1. wurtzite AlN (P63mc), at 3 GPa: DFT (PBEsol) calculated band gap 4.2 eV [lab value: AlN (hexagonal, P63mc) at ambient pressure: band gap 6.28 eV (0 K)]
2. 3C-SiC (F-43m), -1% uniaxial strain along [110]: GFN1-xTB (tight binding) calculated band gap 1.9 eV [lab value: unstrained SiC (β, sphalerite, F-43m): band gap 2.3 eV (298 K)]
3. BN (F-43m), +2% biaxial strain in the (001) plane: GLLB-SC calculated band gap 6.0 eV [lab value: unstrained BN (zincblende, F-43m): band gap 6.4 eV (300 K, indirect)]
4. 2H-SiGe, -1.6% (0001) biaxial strain: GW (G0W0 from PBE) calculated band gap 0.9 eV [lab value: Si0.5Ge0.5 (alloy, amorphous): optical gap 1.45 eV (film, hydrogenated a-Si,Ge:H, about 50 at.% Ge, glow discharge, Tauc plot)]